Simulation summary

Crystal	System	Method	Remark	Result
anatase-phase TiO2 with 1 Sc substituted for Ti and 1 Li inserted interstitially in a cell of 8 formula units	lowest arrangement found, stress-free, space group Cmm2, the ideal anatase cell's axes a ≤ b	LDA	the same calculation in PBEsol on the r2SCAN+rVV10 structure missed its lab check; functionals give different space groups	optical dielectric constant along the a axis 6.50; high-frequency relative permittivity ε∞ in the b direction 6.38; ε^∞_cc 5.83
tetragonal P42/nmc phase of ZrO2 with Sn on 3.12% of the cation sublattice and charge-uncompensated vacancies on 3.12% of the O sublattice	fully relaxed, single Zr31SnO62 SQS	r²SCAN	not checked against measurements	calculated energy band gap (counting any defect levels) 1.77 eV
the gas-phase dissociative ionization e⁻ + Mg(NEtMe)(OH) → Mg(OH)⁺ + NEtMe + 2 e⁻	-	ωB97M-V//ωB97X-D3(BJ)	not checked against measurements	minimum energy thermochemically required for the reaction at 0 K 10.29 eV
gaseous B(CO)	name: carbonylboron	ωB97X-D3(BJ)	-	B–C interatomic distance 1.410 Å
OH-terminated α-cristobalite SiO2(101) with 4.9 single Si-OH groups per nm²	band of the O-H stretch of OH bonded to Hf (the 2nd highest in wavenumber of 3 such; one mode per cell) at the reacting site before the step Hf-O-H* + HfCl4 → Hf-O-HfCl3* + HCl (earlier: HfCl4 binds at O-H and loses Cl as HCl, then H2O replaces the grafted group's Cl with OH, releasing HCl (three times)), 1.6 nm² per periodic cell	rev-vdW-DF2	such values missed their lab check in r2SCAN+rVV10	vibrational frequency in the harmonic approximation 3728 cm^-1
WF5(ads) on W(110)	-	optB88-vdW//rev-vdW-DF2	the same calculation in rev-vdW-DF2 missed its lab check	adsorption energy ΔE_ads (exothermic negative) -3.90 eV; E_f [reference phases: W(s), HF(g), H2(g)] -5.14 eV
H2O adsorbed on Si-terminated NbSi2(10-12)	-	r2SCAN+rVV10//rev-vdW-DF2	the same calculation in rev-vdW-DF2 missed its lab check	adsorption energy ΔE_ads (exothermic negative) -0.55 eV
gas-phase reaction AlH(CH3)2 → AlH(CH2) + CH4	-	rev-vdW-DF2//PBE0-D3(BJ)	not checked against measurements	ΔrH(298 K) 242.0 kJ mol⁻¹